Computed values

Formula; Space group; Method; Remark; Heat of formation [eV per atom]
tetragonal Ga2IrZr5; I4/mmm, no. 139; r²SCAN+rVV10; doubtful: it includes the strain energy of another functional's geometry; -0.49
monoclinic TaInBaO5; C2/c, no. 15; MACE-MPA-0+D3(BJ) (machine-learned potential); -; -2.71
hexagonal AuPt; P63/mmc, no. 194; PET-OMAD-S (machine-learned potential); -; 0.04
cubic PdPtMgGe; F-43m, no. 216; MS-B86bl; doubtful: it includes the strain energy of another functional's geometry; -0.60
monoclinic Zr2Sc2Se3S3; Pm, no. 6; HSE; -; -1.80
Mn3Fe4; C2/m; HSE; doubtful: it includes the strain energy of another functional's geometry; 0.69
monoclinic In5Cu2Sr; C2/m, no. 12; GGA-PBEsol; -; -0.20
monoclinic GaInAl2TeSe3; Pm, no. 6; LDA; doubtful: it includes the strain energy of another functional's geometry; -0.53